- CoRu3V4 (space group P4/mmm, tetragonal), iron substitutional on ruthenium (Fe_{Ru}) (8-fold site), 1 out of 12: r2SCAN substitution energy 0.41 eV
- Al4CuNi2 (010) (space group Amm2, orthorhombic), 6.9 Å thick film: r2SCAN WF 4.15 eV
- AgAl3 (space group Pmmn), (100) surface, 4.4 Å film: EAM (force field) surface energy 1.14 J/m2
- Co5Ta (space group Cmmm, orthorhombic): PET-OMat-S (machine-learned potential) (remark: without LO-TO splitting) highest optical phonon frequency at Γ 255 1/cm
- Sn2Ti2TaSe10 (space group P3m1, trigonal), neutral selenium-on-tin antisite defect (SeSn) (site 2 of 2), supercell of 45 atoms: HISS DOS near E_F (about ±0.4 eV) 0.208 states/eV per atom
- Cu13Au2 (space group P-1, triclinic), mercury substitutional on gold (HgAu), 1 out of 4: HSE06 substitution energy 0.45 eV
- TaBaSe3 (10-10) (space group P63/mmc, hexagonal), 12.3 Å thick film: vdW-DF-cx (remark: doubtful) WF 3.08 eV
- Co4FeGe (100) (space group C2/m, monoclinic), 14.9 Å thick film: SevenNet-l3i5 (machine-learned potential) surface energy 2.14 J/m2
- AlGa3N4 (11-20) (space group R3m, rhombohedral), 6.3 Å thick film: r²SCAN+D4 ionization potential (IP) 5.93 eV
- KCs3Te2Cl8I4 (space group P-4m2, tetragonal): WC formation energy from the elements -1.22 eV/atom
- AcBr2I (010) (space group Cmcm, orthorhombic), 12.2 Å thick film: HSE06 surface energy 0.03 J/m2
- CoRu4Ta2Ti3 (110) (space group P4mm, tetragonal), 8.6 Å thick film: LDA WF 4.33 eV
- CuSc2Se (space group P21/m, monoclinic), nitrogen substitutional on selenium (NSe), 1 out of 8: SevenNet-0 (machine-learned potential) substitution energy -0.19 eV
- K3InF4 (space group R3m): r2SCAN density ρ 3.247 g/cm³, avg. NN distance r_NN 2.468 angstrom, unit-cell edge length a 7.695 angstrom, c 9.218 angstrom, average bond length from K to its 6 closest atoms 2.737 angstrom
- PtHfSi (space group Pnma, orthorhombic), antimony substitutional on silicon (SbSi), 1 out of 8: r²SCAN+D3(BJ)-ATM (remark: doubtful: it includes the strain energy of another functional's geometry) substitution energy 1.95 eV
- In2Ba3AsP3 (space group Cm, monoclinic): SG4 (remark: doubtful: it includes the strain energy of another functional's geometry) enthalpy of mixing ΔH_mix from the C2/m end members Ba3In2As4 and Ba3In2P4 12.62 meV per atom
- Pt3HfY2Si4 (space group P-4m2, tetragonal), neutral vacant yttrium site (VY), supercell of 30 atoms: r2SCAN average outward movement of the atoms coordinating the defect site -0.003 angstrom, max. displacement of host atoms 0.113 angstrom
- SrPd2Ga (space group P63/mmc): SevenNet-l3i5 (machine-learned potential) V/N 22.3 Å^3/atom
- NbW3S7Se (space group Cm): r²SCAN-L DOS near E_F (about ±0.4 eV) 0.287 states/eV per atom
- Sn6Se3S2 (space group C2/m): HSE06 (remark: doubtful: it includes the strain energy of another functional's geometry) enthalpy of mixing ΔH_mix from the C2/m end members Sn6S5 and Sn6Se5 -5.364 meV per atom
- InGaSeTe (space group P63mc), sheet, 2 layers: MS1 (remark: doubtful) conduction band minimum below the vacuum level 4.42 eV
- AlSc4N5 (space group R-3m), Si substituting for N (site 1 of 3), 20% Si: AM05 calculated highest occupied to lowest unoccupied eigenvalue gap 0.000 eV
- Bi2NiRb2 (space group Cmcm, orthorhombic): mBEEF largest atomic spin magnetic moment 0.091 Bohr magnetons
- AlPd4Sc5, slab cut parallel to the (101) plane, slab thickness ca. 10 Å, Miller indices {510} in the underlying cubic lattice, Rh substitution at the outermost Pd positions: PBEsol DOS near E_F (about ±0.2 eV) 0.803 states/eV per atom